Computed values

α-gallium nitride, defect pair of a gallium vacancy defect and a tin-for-gallium substitution (Vac<sub>Ga</sub>–Sn<sub>Ga</sub>), charge +1, spin 3/2, about Cs symmetry, nucleus: Ga with 4 N at 1.93 to 1.95 Å, 1.93 Å from the atom with the most spin, mean of 2 alike, the lower in isotropic coupling's size of 2 such | HSE (remark: the ground state is unsure; the isotropic part lacks core polarization) | ⁶⁹Ga principal hyperfine coupling constant (smallest in magnitude): -34.3 MHz | ⁶⁹Ga principal hyperfine coupling constant (second largest in magnitude): -34.9 MHz | principal value of A(⁶⁹Ga) with the greatest magnitude: -35.4 MHz
beta-gallium oxide (space group C2/m), cadmium-for-gallium substitution (Cd<sub>Ga</sub>), charge +1, spin 1, on the Ga site with 6 O at a mean 2.00 Å, about Cs symmetry, nucleus: Ga with 6 O at 1.93 to 2.04 Å, 2.01 Å from the atom with the most spin, mean of 2 alike | HSE (remark: the isotropic part lacks core polarization) | ⁶⁹Ga principal hyperfine coupling constant (smallest in magnitude): -26.5 MHz | ⁶⁹Ga principal hyperfine coupling constant (second largest in magnitude): -27.0 MHz | principal value of A(⁶⁹Ga) with the greatest magnitude: -27.0 MHz